DFT results

Q: What does r²SCAN molecular dynamics give for one impact of a neutral 50 eV Ar atom on clean Si(100)-p(2×2) asymmetric-dimer surface after addition of 13.5 F/nm² (incident at 75° from the normal, on a line that passes 1.42 Å from F 0.9 Å above the top and 1.69 Å from F 0.3 Å above the top, slab at 0 K, depths below the host's highest atom, negative above it) (remark: one trajectory, not a mean)?
A: The E_kin,proj(t = 26 fs) is 49.27 eV, the E_kin,proj(t = 30.2 fs) is 49.45 eV, the E_kin,proj(t = 40.5 fs) is 44.69 eV, the E_kin,proj(t = 56.5 fs) is 44.86 eV, the E_kin,proj(t = 87.4 fs) is 44.71 eV and the E_kin,proj(t = 118.2 fs) is 45.11 eV.